Calculated properties

Within DFT-r2SCAN, Zr diffusion along the coincidence interface of Cu(111) with Si-terminated 3C-SiC(111) (matched at 13:9 surface cells, rotated by 13.9°, SiC strained by -1.4% and -1.4%) (remark: this method missed its lab check; an idealized interface) is found to have an energy difference between substitutional Zr and the most stable state of Zr there of 0.00 eV.
Within DFT-HSE06, a complex of a missing oxygen atom and zirconium incorporated on the hafnium sublattice (v(O)–Zr(Hf)) in monoclinic hafnium dioxide [#14] (charge -1, spin 1/2, on the O site with 4 Hf at a mean 2.20 Å, about C1 symmetry, nucleus: Hf with 7 O at 2.05 to 2.26 Å, 3.41 Å from the atom with the most spin) is found to have an atomic spin population (Voronoi partitioning) of 0.003 electrons and a d-projected spin magnetization within the atom's PAW sphere of 0.003 electrons.
a germanium vacancy (V_Ge) in the vicinity of the Ge(001)-HfO2 interface (1.8 Å into the Ge from interface 1, the upper (001) face of Ge against HfO2, at a site bonded to 4 Ge) was studied in DFT-HSE06 (remark: one site in one model; this method missed its lab check), where its 73Ge isotropic hyperfine interaction at the main spin-bearing atom, charge state +1 equals -234.8 MHz.
Within transition-state theory on HSE06-D3(BJ)//r2SCAN+rVV10 with a ωB97M-V cluster correction, the reaction O-TiBr3* + H2O → O-TiBr2(OH)* + HBr (co-reactant's ligand exchange; following O-H* + TiBr4 → O-TiBr3* + HBr; the grafted Ti is bonded to one O of the surface) on α-cristobalite SiO2(101) with a single-silanol surface concentration of 4.9 × 10¹⁴ cm⁻² (1.63 nm² cell) (remark: r2SCAN+rVV10 missed its lab check on barriers) is found to have a log_10 r for barrier crossing from the gas phase (r in s⁻¹ per unoccupied site, p = 1 Torr, T = 200 °C) of 0.9, a log_10 r for barrier crossing from the gas phase (r in s⁻¹ per unoccupied site, p = 1 Torr, T = 300 °C) of 0.8, a log_10 r for barrier crossing from the gas phase (r in s⁻¹ per unoccupied site, p = 1 Torr, T = 400 °C) of 0.7, a log10 k for the surface reaction of the adsorbed reactant (k in s⁻¹, 100 °C) of -0.3, a log10 k for the surface reaction of the adsorbed reactant (k in s⁻¹, 200 °C) of 2.3 and a log10 k for the surface reaction of the adsorbed reactant (k in s⁻¹, 300 °C) of 4.0.
the reaction TaCp(CO)3* → TaCp(CO)2* + CO* on N-terminated ε-TaN(10-11) was studied in RPBE//rev-vdW-DF2 (remark: this method puts whole depositions too far uphill; a pose with a barely broken bond is lower), where its ΔrE for separately adsorbed species equals -0.55 eV.
A complex of sulfur incorporated on the nitrogen sublattice and oxygen incorporated on the nitrogen sublattice (S(N)–O(N)) in w-aluminium nitride (charge +1, spin 1/2, about C1 symmetry, nucleus: N with 4 Al at 1.86 to 1.90 Å, 1.86 Å from the atom with the most spin) was studied in PBEsol on HSE06 geometries (remark: this charge is never the stable one), where its isotropic part of the nitrogen-14 hyperfine tensor equals 27.2 MHz, its ¹⁴N anisotropic hyperfine constant b (A∥ = a + 2b) equals 2.18 MHz, its CQ(¹⁴N) equals -0.45 MHz and its atomic spin population (Voronoi partitioning) equals 0.051 electrons.
An In atom (bonded to 5 O; to 6 O without the defect; 2.42 Å from the defect) at an O vacancy (charge 0; the missing O was bonded to 1 In, 1 Ga and 2 Zn; nearest metals Ga at 1.7 Å, Zn at 2.0 Å, In at 2.4 Å, Zn at 2.5 Å and Ga at 3.2 Å) in amorphous In-Ga-Zn oxide (In:Ga:Zn = 3:2:1) was studied in HSE06 on r2SCAN geometries (remark: such values missed their lab check, which had only other elements; a learned potential made the glass), where its C_Q (e²qQ/h) of ¹¹⁵In equals -160 MHz.
Within DFT-PBEsol, randomly distributed As_Al substitutional defects in aluminium (Al) [#225] (2.9 per 100 lattice sites) is found to have a d_min(As–As) of 3.11 Å, a smallest separation between any arsenic atom and its nearest aluminum neighbour of 2.65 Å and a d_min(Al–Al) of 2.77 Å.
an intermediate of the gas-phase insertion RhCl3 + GeH2 → Rh(GeH2Cl)Cl2 (singlet, with both the old and the new bonds) was studied in PBE0-D3(BJ)//ωB97X-D3(BJ) (remark: not checked against measurements; a ground state's spin is unsure), where its 298 K enthalpy referenced to the isolated reactants equals -328.2 kJ/mol.
Within HISS + one-dimensional multiphonon theory with HSE06 coupling, beryllium incorporated on the silicon sublattice (Be(Si)) in β-carborundum (net spin 1 μB at charge -1 and 0 μB at charge -2) (remark: from an extrapolated curve; other routes probably dominate; such values missed their lab check badly, and real capture can be far faster) is found to have a direct nonradiative multiphonon hole capture cross section at room temperature, initial charge state -2 of 5e-15 cm².
An O atom (bonded to 3 Ga at 1.87 to 2.04 Å) in amorphous In-Ga oxide (In:Ga = 1:2) (defect-free, quenched sample 4) was studied in HSE06 on r2SCAN geometries (remark: such values missed their lab check; a learned potential made the glass), where its ¹⁷O quadrupolar coupling constant C_Q equals 6.23 MHz.
The etch step (*NH)2(*O)Si(OH) + HCl(g) → (*NH)2(*O)SiCl + H2O(g) (HCl replacing OH) on NH2/OH/NH-terminated a-Si2N2O (1.7, 3.4 and 3.4 groups/nm², respectively) (at the Si that starts bonded to O at 1.62, O at 1.66, N at 1.70 and N at 1.73 Å, whose 1.62 Å bond breaks, 1.18 nm² cell) was studied in rev-vdW-DF2//r2SCAN+rVV10 (remark: r2SCAN+rVV10 missed its lab check on barriers; its edge-sharing tetrahedra may be unusually reactive; one patch of a glass that a learned potential made; one site of one small amorphous model; the surface is metastable, as it has a lower form), where its ETS (relative to separated reactants) equals 0.79 eV and its reverse barrier from the adsorbed products equals 1.00 eV.
Within RPBE on rescaled r2SCAN geometries, a freestanding 0.42 nm (111) film of osmium monosilicide (OsSi) [#221] (5 atomic layers, both faces Si-terminated, 300 K, current along [1-21]) (remark: not checked against measurements) is found to have a ballistic Landauer conductance per width of 4.82 G₀/nm, a ballistic conductance per unit cross-sectional area of 0.871 ×10¹⁵ S/m², a ballistic conductance per area normalized to the bulk value of 1.79 and a ratio of electrical conductivity to that of the bulk for a common constant relaxation time of 0.971.
Within DFT-r2SCAN, B_Si + H near the Si3N4/Si(001) interface (3.8 Å into the Si from interface 1) (remark: one site in one model; not checked against measurements) is found to have a passivation energy relative to H2 molecules (negative if exothermic) with the Fermi level at Si midgap of 0.04 eV.
An O atom (bonded to 2 Ga and 1 Zn at 1.85 to 2.03 Å) in amorphous Ga-Zn-O with Ga:Zn = 1:1 (defect-free, quenched sample 4) was studied in HSE06 on r2SCAN geometries (remark: such values missed their lab check; a learned potential made the glass), where its ¹⁷O quadrupolar coupling constant C_Q equals 3.39 MHz.
Within PBEsol ΔSCF on r2SCAN+rVV10 geometries, an F atom (in F4W; bonded to W) of the adsorbed product of the step O-H* + O-WF5* → (O)2WF4* + HF (earlier: WF6 binds at O-H and loses F as HF) on a-InGaZnO4 (6.9 OH/nm²) (coverage 0.86 per nm²) (remark: not checked against measurements; one small patch, and a learned potential made the glass; the surface is metastable, as it has a lower form; the product may have lower forms; less sure, as electrons probably drifted into a level that the hole pulls down) is found to have a F 1s binding energy minus that of F bonded to W in gaseous WF6 of -2.88 eV.
Within RPBE, a 4-atom Zn cluster on TiN(111), with a full layer of F in the places of the next N (lowest form found, unreacted with the surface) (remark: the same calculation in r2SCAN+rVV10 missed its lab check; an idealized termination) is found to have a binding energy per atom relative to isolated adatoms (positive = bound) of 0.10 eV, a binding energy of one atom to the rest of the adsorbed cluster, relative to an isolated adatom (positive if bound) of 0.34 eV, a ΔE per atom relative to bulk metal of 0.62 eV, an energy released per atom on forming the adsorbed cluster from free gas-phase atoms (positive if exothermic) of 0.12 eV and a dissociation energy into adsorbed 2-atom and 2-atom clusters of 0.40 eV.
An O atom (bonded to 2 In and 1 Ga; 3.36 Å from the defect) at an O vacancy holding one H (charge +1; as H on metal; the missing O was bonded to 1 In, 1 Ga and 2 Zn; nearest metals Zn at 1.9 Å, Zn at 2.0 Å, Ga at 2.1 Å, In at 2.4 Å and In at 3.3 Å) in In-Ga-Zn oxide (amorphous, 2:3:1 metal atomic ratio) was studied in HSE06 on r2SCAN geometries (remark: such values missed their lab check; a learned potential made the glass), where its ¹⁷O quadrupolar coupling constant C_Q equals 6.02 MHz.
Within DFT-PBEsol, the band of the symmetric Mo-O stretch of O bonded to Mo and two Ti (mixed with the Mo-O stretch of O bonded to Mo and Ti; one mode per cell) at the reacting site after the step MoO2Cl2 → MoO2Cl* + Cl* on bare rutile-type TiO2(110) (1.1 nm² cell) (remark: not checked against measurements; the product may have lower forms; less sure, as it couples to atoms that were held; rough, from few k-points) is found to have an infrared intensity per cell, sum of the two in-plane polarizations of 570 km/mol.
Within harmonic transition-state theory on RPBE//rev-vdW-DF2, Ni(CH2CHCH2)2* → Ni(CH2CHCH2)(CH2CCH2)* + H* on the Ni-terminated (100) surface of δ-Ni2Si (b < a < c setting) with 2.9 CH2CHCH2/nm² preadsorbed (1.05 nm² cell) (remark: the layer rearranges into a higher form than its reference, and a lower one may exist; may be too fast, as any rise to the separated fragments isn't counted; the reactant is unbound in this method, so this means little) is found to have a lg(k_fwd/s⁻¹) at 200 °C of 0.4, a lg(k_fwd/s⁻¹) at 300 °C of 2.5 and a lg(k_fwd/s⁻¹) at 400 °C of 4.0.
Within r2SCAN+rVV10//rev-vdW-DF2, Hf(N(CH3)2)2Cp(NH) adsorbed on Hf/N-terminated HfN(100) (remark: the same calculation in rev-vdW-DF2 missed its lab check) is found to have a formation energy relative to Hf(s), CH4(g), NH3(g) and H2(g) of 3.88 eV.
Within DFT-r2SCAN, a free-standing 0.79 nm diameter [110] nanowire of Al3Zr [I4/mmm] (D023 structure, 16 atoms per repeat, as Al12Zr4) (remark: magnetic here, unlike the bulk, perhaps spuriously) is found to have a mean bond-length relaxation (d_relaxed − d_ideal)/d_ideal from the ideal cut of -1.7 % and a maximum transverse internuclear separation d_max in the wire of 6.1 Å.
Within PBEsol on r2SCAN geometries, O on N's site (in the electrode's outer plane; nearest its centre are O at 0.0 Å, Ti at 2.1 Å and Ti at 2.1 Å) in a stack of monoclinic ZrO2(010) between TiN(001) electrodes with 5.5 more O per nm² (remark: atoms' shifts narrowly missed their lab check; one small model of the interface) is found to have an initial-state Ti 2p core-electron binding energy shift (ΔCEBE) induced by the defect on one atom lying 2.1 Å from its centre, the lower in value of 2 classes at that radius of 0.05 eV, a defect-induced chemical shift of the titanium 2p binding energy (initial state, one atom, higher-valued of 2 environments at 2.1 Å from the defect centre) of 0.31 eV, a change in initial-state Ti 2p binding energy caused by the defect at one atom 2.2 Å from its centre of 0.11 eV, a defect-induced ΔEB(Ti 2p) (initial state, averaged over 2 atoms 2.3 Å from the defect center) of -0.01 eV, a defect-induced ΔEB(O 1s) (initial state, averaged over 2 atoms 2.8 Å from the defect center) of -0.01 eV and a defect-induced ΔEB(N 1s) (initial state, averaged over 4 atoms 2.9 Å from the defect center) of 0.01 eV.
Within rev-vdW-DF2, an ordered monolayer of the amine C12H27N (R-NH2 → RNH2*, R = dodecyl) on clean Rh(111) (4.02 molecules per nm², 1 per cell) (remark: this kind of calculation missed its lab check; such changes were mostly too negative) is found to have a coating-induced work function change of -2.87 eV.
c-BN:C (F-43m) with C_N on 6.25% of N sites, 5.3×10²¹ cm⁻³ (periodic array of neutral dopants, at the undoped r2SCAN lattice, no spin-orbit coupling) was studied in TASK on r2SCAN geometries (remark: not checked against measurements), where its unfolded-band spectral weight at kF equals 65 %, its C contribution to the band at the Fermi level equals 18 % and its fraction of the band on the replaced host atom prior to doping, at the Fermi surface equals 5.3 %.
gaseous IrF(CO)2 (name: dicarbonylfluoroiridium) was studied in G0W0@ωB97X-D3(BJ)//ωB97X-D3(BJ) (remark: not checked against measurements), where its binding energy of the occupied level numbered 1 from the HOMO, degenerate sets counted once equals 9.6 eV, its binding energy of the occupied level numbered 2 from the HOMO, degenerate sets counted once equals 10.5 eV, its binding energy of the occupied level numbered 3 from the HOMO, degenerate sets counted once equals 10.8 eV, its binding energy of the occupied level numbered 4 from the HOMO, degenerate sets counted once equals 11.3 eV, its binding energy of the occupied level numbered 5 from the HOMO, degenerate sets counted once equals 14.0 eV and its binding energy of the occupied level numbered 6 from the HOMO, degenerate sets counted once equals 14.4 eV.
Within DFT-PBEsol, the band of the symmetric N-H stretch of weakly hydrogen-bonded NH2 bonded to Si (5 modes per cell) at the reacting site before the step Ru(dmbd)(CO)3 → Ru(dmbd)(CO)2* + CO (dmbd = 2,3-dimethylbutadiene) on β-Si3N4(0001) with 6.0 NH2 and 6.0 NH per nm² (1.5 nm² cell) (remark: not checked against measurements; rough, from few k-points) is found to have an infrared intensity per cell, sum of the two in-plane polarizations of 1200 km/mol.
the reaction SiH2I2* → SiH2I* + I* on Si-terminated NiSi2(111) precovered with 8.7 Cl per nm² (1.15 nm² cell) was studied in optB88-vdW//rev-vdW-DF2 (remark: the same calculation in rev-vdW-DF2 missed its lab check on clean surfaces' barriers; the surface itself rearranges; the layer rearranges into a higher form than its reference, and a lower one may exist; an adsorbed state may be short-lived; the barrier may be too high, as the path starts above the reactants' lowest state), where its activation energy of the reverse reaction from the separately adsorbed products equals 1.06 eV.
An O atom (bonded to 1 In and 2 Ga; 3.56 Å from the defect) at interstitial H (charge +1; as a hydroxyl; nearest metals Ga at 2.4 Å, Ga at 2.4 Å, In at 2.8 Å, In at 2.9 Å and Ga at 3.0 Å) in amorphous In-Ga-O with In:Ga = 1:1 was studied in LAK on r2SCAN geometries (remark: such values missed their lab check; a learned potential made the glass; includes a lasting rearrangement of the glass), where its ¹⁷O quadrupolar coupling constant C_Q equals 5.30 MHz.
Within RPBE//r2SCAN+rVV10, the reaction O-H* + (O)2SiH(NMe2)* → (O)3SiH* + HNMe2 (later ligand exchange; following O-H* + SiH(NMe2)3 → O-SiH(NMe2)2* + HNMe2 and then O-H* + O-SiH(NMe2)2* → (O)2SiH(NMe2)* + HNMe2; the grafted Si is bonded to two O of the surface) on hydroxylated α-Al2O3(0001), with 15.3 bridging OH per nm² (1.37 nm² cell) (remark: not checked against measurements) is found to have an energy of the separated products relative to the initial state of -0.36 eV.
Within DFT-r2SCAN, F on O's site next to a vacancy of Zr in ZrSiO4 [I41/amd] (charge -1) (remark: such values missed their lab check) is found to have an O 1s ΔBE (initial state, defective minus perfect crystal, 2-atom average at 2.4 Å from the defect center) of -0.95 eV, an O 1s BE shift vs. the defect-free crystal in the initial-state approximation (single atom 2.5 Å from the defect centre, 3rd highest in value of 3 environments at this distance) of -1.62 eV, an initial-state ΔEB(O 1s) w.r.t. perfect crystal (one atom at r = 2.5 Å from defect center, 2nd highest value of 3 site types at this r) of -1.41 eV, an oxygen 1s initial-state core-level shift (CLS) in binding energy with respect to the pristine crystal, for the one atom with the highest value among 3 inequivalent types 2.5 Å from the center of the defect of 1.83 eV, an O 1s binding energy shift relative to defect-free bulk in the initial-state approximation (single atom 3.1 Å from the defect centre) of 2.26 eV and an initial-state O 1s core-level binding-energy shift relative to the perfect crystal (single atom 3.3 Å from the defect center, lower value of the 2 inequivalent sites at that distance) of -1.38 eV.
WBr5(ads) on Si-terminated t-WSi2(112) (Cl precoverage = 6.4 nm⁻²) (1.24 nm² cell) was studied in rev-vdW-DF2 (remark: the surface itself rearranges; the layer rearranges into a higher form than its reference, and a lower one may exist; the layer has a lower arrangement that the search missed; may include a further rebuilding of the surface), where its net QTAIM charge on the adsorbate equals -0.40 e, its work function change upon adsorption, ΔΦ equals 0.08 eV and its wavenumber of the stiffest harmonic adsorbate mode equals 247 cm⁻¹.